Computed values

KZnAs (space group P-6m2)
functional: DFT-HSE06
energy of formation: -0.55 eV/atom

Y2ScInO (space group P4/mmm)
functional: DFT-r2SCAN
energy of formation: -1.60 eV/atom

MoRu3 (space group Pmm2)
functional: DFT (LDA)
remark: doubtful: it includes the strain energy of another functional's geometry
energy of formation: -0.01 eV/atom

Ag5PdSn2 (space group I4/mmm)
functional: optB88-vdW
remark: doubtful: it includes the strain energy of another functional's geometry
energy of formation: -0.03 eV/atom

MgZn2Te3 (space group P31m)
functional: DFT-r2SCAN
energy of formation: -0.71 eV/atom

MgTiPdIn (space group P4mm)
functional: DFT-HSE06
energy of formation: -0.45 eV/atom

K3CdH5 (space group I4/mcm)
functional: DFT-r2SCAN
energy of formation: -0.25 eV/atom

MgZn2Al2O6 (space group R3m)
functional: DFT-r2SCAN
energy of formation: -2.54 eV/atom

LuCd2 (space group P6/mmm)
functional: DFT-r2SCAN
energy of formation: -0.30 eV/atom

SrPdAu4 (space group P-6m2)
functional: PET-OMat-S (machine-learned potential)
energy of formation: -0.52 eV/atom

Ir4Mg3In5 (space group P-43m)
functional: DFT-PBEsol
energy of formation: -0.15 eV/atom

In4AlAs4Sb (space group R3m)
functional: DFT-r2SCAN
energy of formation: -0.38 eV/atom

Al2InGaPSb3 (space group Amm2)
functional: DFT-r2SCAN
energy of formation: -0.23 eV/atom

MnHgSe2 (space group R-3m)
functional: DFT (LDA)
energy of formation: -0.31 eV/atom

Rb4GaBr5 (space group I4)
functional: DFT-PBEsol
energy of formation: -1.59 eV/atom

Ba2SrCdS4 (space group P2/m)
functional: MS-B86bl
energy of formation: -1.67 eV/atom

GaInAsSb (space group Pmm2)
functional: DFT-HSE06
remark: doubtful: it includes the strain energy of another functional's geometry
energy of formation: -0.28 eV/atom

AgY2ScC (space group P4/mmm)
functional: OFR2
energy of formation: -0.38 eV/atom

Cu2InBSe4 (space group I-4)
functional: PBEsol+D3
energy of formation: -0.21 eV/atom

Au3Cu2Sn (space group R32)
functional: optB86b-vdW
energy of formation: 0.04 eV/atom

KNaIn2Si2 (space group P4mm)
functional: DFT-HSE06
remark: doubtful: it includes the strain energy of another functional's geometry
energy of formation: 0.04 eV/atom

HfZrCSe (space group P-6m2)
functional: DFT (LDA)
energy of formation: -1.34 eV/atom

HgIn4As4O (space group R3m)
functional: DFT-HSE06
energy of formation: -0.32 eV/atom

GePbSi2C3Sn (space group Cm)
functional: PET-OMat-S (machine-learned potential)
energy of formation: 0.63 eV/atom

PrTeF (space group P4/nmm)
functional: SevenNet-l3i5 (machine-learned potential)
energy of formation: -2.63 eV/atom

LiSbO2 (space group C2/c)
functional: DFT-r2SCAN
energy of formation: -1.70 eV/atom

Ti4CN3 (space group Pmmm)
functional: DFT-r2SCAN
remark: doubtful: two programs disagree under PBEsol
energy of formation: -1.77 eV/atom

RhCu2Al3 (space group P4/mmm)
functional: DFT-HSE06
remark: doubtful: it includes the strain energy of another functional's geometry
energy of formation: -0.58 eV/atom

Ti4SiN3 (space group R-3m)
functional: DFT-r2SCAN
energy of formation: -1.58 eV/atom

Hf3Ga5 (space group Pmmm)
functional: r²SCAN+SOC
energy of formation: -0.47 eV/atom

Mg3CdTe4 (space group P-43m)
functional: DFT (LDA)
energy of formation: -0.72 eV/atom

Na4SiCN4 (space group C2/m)
functional: DFT-PBEsol
energy of formation: -0.29 eV/atom